DFT results

formula, symmetry, system, method, remark, result
reconstructed bare β-Si3N4(0001), -, "one impact of a neutral 25 eV Br atom, normal incidence, aimed 0.1 Å from the highest Si atom, along a line passing 0.10 Å from Si 0.6 Å below the top and 1.66 Å from N at the top, slab at 0 K", r2SCAN molecular dynamics, "one trajectory, not a mean", "max. Br depth relative to the highest host atom (positive below, negative above) 0.24 Å; projectile–N d_min over the whole run 2.07 Å; projectile–Si d_min over the whole run 1.61 Å; maximum recoil energy E_r,max of Si slab atoms 9.35 eV; maximum recoil energy E_r,max of N slab atoms 4.52 eV"
reaction CNH* → NH* + C* on Al/Cu-terminated η2-CuAl(001) (axes b < c < a), -, -, rev-vdW-DF2, the surface itself rearranges, C-N bond length in the transition state (breaking bond) 2.31 Å; TS imaginary mode frequency with a frozen slab (absolute value) 199 cm⁻¹; net Bader charge of the adsorbate at the transition state -2.93 e; ZPE(TS) − ZPE(reactant state) -0.07 eV
bixbyite In2O3, -, "Mg–Si defect pair (Mg(In)–Si(In)), defect charge +1, S = 1/2, In positions (6 × O, d_avg = 2.18 Å) and (6 × O, d_avg = 2.19 Å), ~C1 point symmetry", PBEsol on HSE06 geometries, "a lower, rearranged state exists", net spin magnetization summed over all In sites -0.01 electrons; net spin magnetization summed over all Mg sites 0.00 electrons; net spin magnetization summed over all O sites 1.02 electrons; net spin magnetization summed over all Si sites 0.00 electrons
GaF3(01-12) slab with one more GaF3 unit, -, "reaction GaI3* → GaI3(g) at the added Ga atom (originally bonded to 6 F), simulation cell with a 2.01 nm² cross-section parallel to the surface", RPBE//r2SCAN+rVV10, not checked against measurements; a state may be metastable, E_des of the etch product 0.19 eV
gas-phase silylation NbH3Cp2 + SiH4 → NbH2(SiH3)Cp2 + H2, -, -, ωB97M-V//ωB97X-D3(BJ), -, κ_Eck at 100 °C for the highest-lying TS 4; κ_Eck at 200 °C for the highest-lying TS 2.1; κ_Eck at 300 °C for the highest-lying TS 1.6; κ_Eck at 400 °C for the highest-lying TS 1.4
wurtzite AlN, P63mc, "Hf on Al's site next to Ti on Al's site, charge 0, spin 1, about C1 symmetry, nucleus: N with 2 Al at 1.82 to 1.85 Å, 1 Hf at 2.02 Å and 1 Ti at 2.02 Å, 2.02 Å from the atom with the most spin", r2SCAN on HSE06 geometries, in a test radical the isotropic part was over 25% off the all-electron value, isotropic ¹⁴N hfcc -0.33 MHz; ¹⁴N anisotropic hyperfine constant b (A∥ = a + 2b) -1.02 MHz
attack of HF(aq) that breaks the Si–N bond of SiF3-N(SiH3)2 (a cluster representing silicon nitride), -, "microsolvated by 6 extra waters, 1 mol/L etchant, associative route", LC-ωPBE-D3(BJ)/SMD//B3LYP-D4, this method missed its lab check; ωB97M-V's Si-N barriers are far below those from measured etch rates, "free energy of activation ΔG_act (25 °C, max. rise from reactants or any prior minimum) 33.8 kJ/mol; log10 of the pseudo-first-order Eyring rate constant per bond in s⁻¹ at 25 °C and 1 mol/L etchant 6.9"
surface step NH3* + F* → NH2* + HF* on the Al-terminated (110) surface of D0_23 ZrAl3, -, -, harmonic transition-state theory on optB88-vdW//rev-vdW-DF2, the same calculation in rev-vdW-DF2 missed its lab check on barriers; a lower minimum lies just before the saddle, "log10 of the forward rate constant in s⁻¹ at 200 °C, per site at unit coverages -4.3; log10 of the forward rate constant in s⁻¹ at 300 °C, per site at unit coverages -1.4; log10 of the forward rate constant in s⁻¹ at 400 °C, per site at unit coverages 0.6"